Relaxed structures from a DFT study of interstitial Cu at the P core of the perfect 60° dislocation in InP (F-43m)

They can include metastable forms and reference structures, such as a clean host or a free molecule. Learned potentials proposed many of the starting structures, and made any amorphous part.

The defect in the dipole's cell (CuIn288P288, charge -1), relaxed in r2SCAN:
577
Lattice="19.6787 -20.5315 -0.9592 23.5939 20.5315 0.4259 0 0 16.707" pbc="T T T"
P 23.93 -3.855 -0.062
In 19.059 -2.984 -0.062
In 26.344 -2.999 -0.058
P 16.715 -3.889 0.044
P 21.717 -7.267 0.125
P 29.093 -7.186 0.14
In 24.124 -6.415 0.091
P 31.575 -3.567 0.093
P 21.531 -17.546 0.198
In 23.993 -16.676 0.185
P 24.151 -14.107 0.216
In 26.594 -13.258 0.229
P 26.65 -10.674 0.193
In 21.787 -9.828 0.198
In 29.083 -9.793 0.224
In 16.917 -6.43 0.209
In 31.521 -6.217 0.196
In 16.815 -16.687 0.262
P 16.959 -14.133 0.332
In 19.354 -13.25 0.257
P 19.386 -10.694 0.259
In 14.633 -9.862 0.394
P 14.561 -7.331 0.409
In 34.196 -2.895 0.412
P 11.527 -0.693 0.409
P 12.252 -10.72 0.528
In 12.09 -3.156 0.499
In 9.823 -6.619 0.633
P 42.135 -0.472 0.577
In 37.468 0.432 0.611
P 35.003 -0.418 0.692
P 7.416 -7.347 0.759
P 9.789 -4.123 0.762
P 38.012 2.952 0.764
In 5.364 -2.958 0.912
In 33.456 4.055 0.936
In 35.866 7.294 0.884
P 33.45 6.562 0.996
P 6.061 -0.465 1.137
In 1.31 0.455 1.091
P 31.099 3.174 1.063
In 31.024 10.669 1.1
In 8.554 0.437 1.223
P 9.24 2.919 1.216
In 28.669 7.339 1.17
P 28.627 9.864 1.201
In 11.832 3.628 1.304
P 11.792 6.264 1.266
P 26.32 6.416 1.299
In 14.21 7.216 1.327
P 14.22 9.826 1.261
P 21.497 9.807 1.34
In 16.655 10.673 1.326
In 23.893 10.686 1.301
P 23.957 13.242 1.338
P 16.729 13.255 1.328
In 26.349 14.139 1.286
In 26.458 3.871 1.353
P 19.135 6.386 1.386
In 21.536 7.247 1.369
In 19.173 14.091 1.365
P 19.402 16.652 1.434
P 26.55 16.689 1.382
In 21.851 17.54 1.435
P 14.97 -0.558 1.523
P 16.888 2.951 1.461
P 24.118 2.95 1.468
In 19.291 3.823 1.479
P 22.166 -0.472 1.723
P 29.319 -0.426 1.711
In 17.308 0.407 1.654
In 24.533 0.417 1.709
P 20.283 -3.86 2.045
In 22.666 -2.999 2.002
In 31.425 0.844 2.014
P 27.673 -3.805 2.065
In 15.52 -3.021 2.125
In 30.122 -2.905 2.121
P 25.376 -7.251 2.192
In 20.496 -6.412 2.208
In 27.799 -6.38 2.211
P 17.944 -17.578 2.341
In 20.364 -16.67 2.292
P 20.532 -14.111 2.34
In 22.951 -13.246 2.306
P 22.998 -10.68 2.288
P 30.285 -10.723 2.321
In 25.419 -9.824 2.274
P 18.116 -7.285 2.298
P 32.733 -7.164 2.307
In 15.815 -13.246 2.432
In 18.199 -9.833 2.353
P 15.816 -10.707 2.471
In 13.379 -6.516 2.523
In 35.204 -6.388 2.453
P 35.393 -3.811 2.507
In 11.055 -9.919 2.63
P 13.252 -3.999 2.557
In 37.903 -3.002 2.566
P 11.02 -7.408 2.698
P 38.56 -0.491 2.692
In 41.007 0.425 2.668
In 34.05 0.674 2.819
In 6.29 -6.453 2.865
In 8.784 -3.18 2.902
In 36.958 3.911 2.865
P 6.385 -3.917 2.986
P 34.565 3.156 3.001
P 37.022 6.439 2.955
In 32.268 7.361 3.1
P 2.446 -0.437 3.174
In 4.912 0.453 3.212
P 5.486 2.981 3.241
In 29.925 4.035 3.164
P 29.878 6.545 3.244
P 32.227 9.874 3.171
P 9.551 -0.744 3.289
In 7.99 3.807 3.293
P 8.113 6.385 3.286
In 10.581 7.192 3.341
In 13.015 10.747 3.334
In 27.453 10.716 3.301
P 13.161 2.834 3.408
P 27.652 3.006 3.445
P 15.467 6.362 3.431
In 25.125 7.276 3.391
P 17.871 9.805 3.419
P 25.076 9.825 3.382
In 20.29 10.662 3.428
P 20.368 13.227 3.447
P 27.487 13.254 3.362
In 22.783 14.108 3.434
In 13.571 0.254 3.467
In 15.577 3.778 3.513
In 22.913 3.834 3.545
P 22.749 6.388 3.459
In 17.888 7.23 3.464
P 23.013 16.664 3.509
In 25.431 17.58 3.481
P 20.535 2.959 3.584
P 18.562 -0.467 3.782
P 25.763 -0.478 3.831
In 20.934 0.418 3.784
In 28.083 0.493 3.763
P 23.929 -3.856 4.116
In 19.065 -2.985 4.118
In 26.343 -2.999 4.119
P 16.724 -3.892 4.231
P 21.716 -7.268 4.303
P 29.092 -7.193 4.315
In 24.122 -6.416 4.27
P 31.575 -3.571 4.268
P 21.518 -17.545 4.377
In 16.817 -16.686 4.439
In 23.974 -16.668 4.371
P 24.145 -14.102 4.397
In 26.589 -13.257 4.409
In 19.355 -13.25 4.436
P 19.385 -10.693 4.438
P 26.648 -10.675 4.371
In 21.787 -9.83 4.377
In 29.084 -9.803 4.396
In 16.919 -6.431 4.39
In 31.52 -6.223 4.371
P 11.434 -0.643 4.444
P 16.959 -14.131 4.511
In 14.635 -9.869 4.576
P 14.567 -7.341 4.596
In 12.07 -3.096 4.643
In 34.194 -2.897 4.587
P 12.253 -10.725 4.699
P 42.13 -0.472 4.748
In 9.831 -6.634 4.808
In 37.463 0.434 4.784
P 7.418 -7.347 4.931
P 35 -0.418 4.868
P 38.012 2.953 4.941
P 9.811 -4.145 4.956
In 5.35 -2.947 5.09
In 33.456 4.052 5.111
In 35.866 7.289 5.058
P 31.099 3.168 5.239
P 33.45 6.559 5.171
P 6.033 -0.463 5.304
In 8.558 0.379 5.328
In 1.304 0.457 5.26
In 28.67 7.34 5.345
In 31.024 10.669 5.274
P 9.22 2.886 5.371
P 11.785 6.249 5.438
P 14.216 9.819 5.436
P 28.627 9.864 5.376
In 11.804 3.606 5.464
In 26.459 3.872 5.529
P 26.321 6.417 5.475
In 14.201 7.206 5.501
In 21.531 7.244 5.544
P 21.494 9.805 5.515
In 16.651 10.669 5.501
In 23.889 10.685 5.477
P 23.953 13.241 5.514
P 16.728 13.251 5.502
In 19.172 14.089 5.538
In 26.345 14.139 5.463
P 16.876 2.946 5.629
P 24.12 2.95 5.644
P 19.128 6.381 5.56
P 19.403 16.651 5.606
P 26.543 16.688 5.558
In 21.855 17.539 5.602
P 14.931 -0.564 5.676
In 19.282 3.818 5.652
In 17.274 0.399 5.82
P 22.173 -0.472 5.904
P 29.318 -0.428 5.887
In 24.538 0.417 5.889
P 20.285 -3.861 6.227
P 27.673 -3.808 6.241
In 22.668 -3 6.182
In 31.426 0.839 6.193
In 15.51 -3.013 6.297
In 30.122 -2.907 6.296
P 25.377 -7.254 6.37
In 20.496 -6.412 6.387
In 27.799 -6.383 6.385
P 17.942 -17.579 6.519
In 20.362 -16.669 6.474
P 20.531 -14.111 6.519
In 22.951 -13.247 6.49
P 22.998 -10.681 6.468
P 30.284 -10.728 6.497
In 18.197 -9.832 6.533
In 25.42 -9.828 6.454
P 18.115 -7.284 6.481
P 32.732 -7.167 6.482
In 15.815 -13.246 6.613
In 35.202 -6.39 6.627
P 15.815 -10.707 6.656
In 13.369 -6.496 6.689
P 13.231 -3.976 6.706
P 35.391 -3.813 6.681
In 37.899 -3.004 6.736
In 11.059 -9.934 6.804
In 40.994 0.425 6.836
P 11.026 -7.427 6.871
P 38.551 -0.493 6.864
In 6.286 -6.462 7.035
In 34.052 0.674 6.998
In 36.958 3.912 7.043
In 8.766 -3.192 7.064
P 37.021 6.441 7.135
P 6.37 -3.927 7.157
P 34.565 3.157 7.179
P 2.42 -0.439 7.348
In 29.925 4.032 7.34
In 32.267 7.357 7.275
P 32.228 9.869 7.344
P 9.524 -0.755 7.436
In 4.88 0.452 7.37
P 5.478 2.976 7.417
In 7.986 3.795 7.442
P 29.877 6.541 7.419
P 8.112 6.375 7.46
In 10.579 7.185 7.51
In 13.013 10.744 7.508
In 27.45 10.711 7.476
P 27.483 13.249 7.538
In 13.55 0.256 7.628
P 13.155 2.833 7.574
P 27.652 3.004 7.621
P 15.464 6.36 7.605
P 22.747 6.386 7.633
In 17.886 7.228 7.638
In 25.123 7.273 7.566
P 17.869 9.803 7.594
P 25.074 9.822 7.558
In 20.287 10.66 7.604
P 20.363 13.224 7.623
In 22.777 14.105 7.609
In 15.574 3.776 7.683
In 22.912 3.832 7.719
P 23.003 16.661 7.683
In 25.418 17.576 7.654
P 20.534 2.957 7.756
P 18.554 -0.468 7.944
In 28.085 0.492 7.941
P 25.765 -0.479 8.01
In 20.929 0.416 7.956
P 23.932 -3.856 8.294
In 19.057 -2.984 8.294
In 26.345 -3 8.297
In 24.124 -6.416 8.447
P 16.71 -3.883 8.408
P 31.575 -3.57 8.444
P 26.651 -10.686 8.549
P 21.718 -7.268 8.481
P 29.092 -7.191 8.489
In 31.521 -6.221 8.545
P 21.522 -17.549 8.557
In 16.816 -16.691 8.618
In 23.987 -16.679 8.557
P 24.149 -14.111 8.578
In 19.354 -13.252 8.614
In 26.596 -13.273 8.591
P 19.386 -10.695 8.616
In 21.787 -9.829 8.555
In 29.083 -9.8 8.568
In 16.913 -6.423 8.568
P 11.402 -0.647 8.593
P 16.959 -14.136 8.689
In 14.629 -9.854 8.754
P 14.554 -7.32 8.771
In 12.058 -3.094 8.8
In 34.197 -2.896 8.764
P 12.251 -10.72 8.884
P 42.104 -0.474 8.919
In 9.828 -6.664 8.973
P 35.005 -0.419 9.046
In 37.469 0.432 8.965
P 7.412 -7.362 9.101
P 9.81 -4.176 9.103
P 38.011 2.952 9.118
In 35.866 7.293 9.239
In 5.335 -2.967 9.261
In 33.456 4.055 9.29
P 33.45 6.562 9.35
In 8.466 0.399 9.417
In 1.267 0.461 9.425
P 31.099 3.172 9.417
In 31.021 10.655 9.448
P 5.978 -0.47 9.469
P 9.223 2.872 9.525
In 28.667 7.332 9.52
P 28.624 9.855 9.55
In 11.812 3.61 9.63
P 11.787 6.25 9.614
P 14.216 9.822 9.611
In 26.338 14.131 9.638
In 26.456 3.867 9.705
P 19.132 6.382 9.733
P 26.317 6.412 9.65
In 14.205 7.211 9.676
In 21.534 7.243 9.718
P 21.493 9.803 9.69
In 16.651 10.67 9.677
In 23.888 10.681 9.652
P 23.947 13.237 9.689
P 16.725 13.252 9.678
In 19.168 14.088 9.713
P 26.527 16.68 9.731
P 14.928 -0.548 9.845
P 16.885 2.95 9.798
P 24.117 2.948 9.819
In 19.29 3.82 9.825
P 19.392 16.649 9.78
In 21.838 17.536 9.773
In 17.285 0.401 9.986
P 22.166 -0.473 10.079
P 29.321 -0.427 10.065
In 24.533 0.415 10.064
P 20.283 -3.861 10.4
P 27.675 -3.808 10.418
In 22.667 -3 10.357
In 31.427 0.843 10.371
P 25.379 -7.254 10.546
In 15.507 -3 10.479
In 30.124 -2.906 10.474
P 22.999 -10.681 10.643
In 25.421 -9.827 10.627
In 20.496 -6.412 10.562
In 27.802 -6.383 10.562
P 17.943 -17.582 10.698
In 20.363 -16.675 10.652
P 20.532 -14.115 10.696
In 22.95 -13.247 10.665
P 30.285 -10.715 10.67
In 18.197 -9.832 10.707
P 18.115 -7.284 10.652
P 32.733 -7.159 10.658
In 15.814 -13.245 10.786
P 15.815 -10.705 10.826
In 35.205 -6.385 10.804
In 13.361 -6.479 10.868
P 13.216 -3.947 10.882
P 35.395 -3.809 10.859
In 37.905 -3.002 10.918
In 11.056 -9.921 10.989
P 38.56 -0.492 11.047
In 41.008 0.421 11.028
P 11.017 -7.409 11.059
In 6.274 -6.487 11.204
In 8.742 -3.278 11.202
In 34.053 0.674 11.174
In 36.958 3.912 11.22
P 6.333 -3.958 11.335
P 37.021 6.44 11.312
P 34.565 3.157 11.356
P 9.474 -0.797 11.475
P 2.366 -0.446 11.507
In 4.82 0.431 11.542
In 29.925 4.035 11.518
In 32.267 7.362 11.454
P 32.226 9.876 11.524
P 5.493 2.946 11.604
In 8.007 3.755 11.603
P 8.124 6.35 11.643
P 29.877 6.545 11.597
In 10.582 7.204 11.677
In 25.12 7.266 11.743
P 25.068 9.813 11.734
In 27.446 10.697 11.65
In 13.017 10.755 11.682
P 27.47 13.231 11.712
In 13.691 0.37 11.838
P 13.184 2.901 11.766
P 27.652 3.006 11.799
P 15.481 6.385 11.781
P 22.743 6.382 11.811
In 17.904 7.239 11.812
P 17.874 9.812 11.771
In 20.292 10.662 11.779
P 20.36 13.225 11.799
In 22.771 14.101 11.783
In 25.389 17.57 11.819
P 20.53 2.956 11.935
In 15.618 3.808 11.857
In 22.91 3.828 11.896
P 22.98 16.656 11.855
P 18.545 -0.468 12.123
In 20.924 0.415 12.133
In 28.084 0.493 12.116
P 25.764 -0.479 12.185
P 23.931 -3.856 12.469
In 19.062 -2.983 12.468
In 26.345 -3 12.472
P 11.444 -0.687 12.505
In 24.124 -6.416 12.622
P 16.716 -3.889 12.574
P 31.578 -3.568 12.622
P 21.528 -17.549 12.733
In 23.987 -16.675 12.721
P 26.652 -10.682 12.721
In 21.787 -9.828 12.729
In 29.085 -9.799 12.748
P 21.718 -7.268 12.656
P 29.094 -7.19 12.668
In 16.915 -6.43 12.74
In 31.522 -6.219 12.724
In 16.816 -16.689 12.794
P 24.151 -14.108 12.751
In 19.354 -13.252 12.789
In 26.595 -13.268 12.757
P 19.386 -10.695 12.79
P 16.959 -14.134 12.863
In 14.63 -9.858 12.924
P 14.556 -7.325 12.936
In 34.198 -2.895 12.943
Cu 7.807 -0.639 12.868
In 12.051 -3.159 13.014
P 12.251 -10.72 13.06
P 42.132 -0.473 13.111
In 37.469 0.432 13.142
In 9.823 -6.641 13.169
P 35.005 -0.417 13.223
P 7.409 -7.346 13.284
P 9.777 -4.137 13.301
P 38.011 2.952 13.295
In 5.21 -3.058 13.435
In 35.865 7.293 13.415
In 33.455 4.055 13.466
P 33.449 6.562 13.527
P 5.785 -0.608 13.63
In 1.307 0.453 13.631
P 31.098 3.172 13.594
In 31.022 10.668 13.629
P 9.413 3.118 13.733
In 28.668 7.338 13.699
P 28.626 9.863 13.73
In 11.96 3.813 13.846
P 11.844 6.388 13.797
P 26.319 6.415 13.828
P 14.239 9.869 13.791
In 23.878 10.663 13.831
In 26.31 14.081 13.816
In 9.83 0.669 13.933
In 26.457 3.871 13.882
P 19.128 6.379 13.914
In 21.53 7.236 13.898
In 14.264 7.277 13.86
P 21.484 9.794 13.869
In 16.674 10.695 13.856
P 23.921 13.214 13.867
P 16.736 13.271 13.857
In 19.18 14.098 13.893
P 26.433 16.618 13.907
P 14.909 -0.549 14.042
P 24.117 2.95 13.997
P 16.88 2.951 13.985
In 19.288 3.816 14.008
P 19.404 16.657 13.963
In 21.854 17.54 13.963
P 29.318 -0.426 14.242
In 17.277 0.403 14.169
In 24.534 0.417 14.24
P 22.167 -0.473 14.253
In 22.667 -2.999 14.532
In 31.425 0.843 14.545
P 20.283 -3.86 14.575
P 27.674 -3.807 14.595
In 15.514 -3.018 14.641
P 25.378 -7.253 14.722
In 20.497 -6.411 14.738
In 27.801 -6.382 14.739
In 30.123 -2.906 14.65
In 20.364 -16.672 14.826
In 22.95 -13.246 14.838
P 22.999 -10.68 14.818
In 25.422 -9.827 14.802
P 18.116 -7.286 14.827
P 32.736 -7.155 14.839
P 17.944 -17.58 14.873
P 20.532 -14.113 14.871
P 30.288 -10.703 14.856
In 18.198 -9.834 14.882
In 15.814 -13.245 14.961
P 15.815 -10.705 15
In 13.369 -6.504 15.041
In 35.207 -6.383 14.985
P 35.397 -3.807 15.038
P 13.235 -3.975 15.071
In 37.906 -3.001 15.097
In 11.055 -9.921 15.164
P 11.018 -7.409 15.238
P 38.561 -0.491 15.224
In 41.007 0.423 15.204
In 6.295 -6.452 15.397
In 8.762 -3.148 15.404
In 34.051 0.674 15.351
In 36.957 3.912 15.396
P 6.369 -3.914 15.496
P 34.564 3.157 15.532
P 37.021 6.44 15.488
In 32.267 7.363 15.631
P 2.449 -0.439 15.713
In 29.924 4.036 15.694
P 32.226 9.876 15.701
In 4.928 0.453 15.765
P 5.518 2.974 15.757
In 8.027 3.803 15.831
P 8.126 6.386 15.813
P 29.877 6.546 15.774
In 27.454 10.713 15.833
P 13.176 2.845 15.947
In 10.587 7.22 15.884
In 25.125 7.273 15.922
P 25.076 9.822 15.913
In 13.02 10.76 15.869
P 27.489 13.251 15.892
P 9.651 -0.75 15.977
P 27.651 3.007 15.976
P 15.478 6.37 15.965
P 22.748 6.386 15.989
In 17.898 7.234 15.997
P 17.874 9.809 15.95
In 20.292 10.662 15.961
P 20.364 13.227 15.98
In 22.777 14.105 15.969
P 22.999 16.662 16.047
In 25.413 17.579 16.025
In 13.615 0.257 16.066
P 20.533 2.958 16.114
In 15.596 3.783 16.053
In 22.912 3.832 16.075
P 18.549 -0.466 16.298
In 20.927 0.415 16.306
In 28.083 0.494 16.293
P 25.763 -0.478 16.362
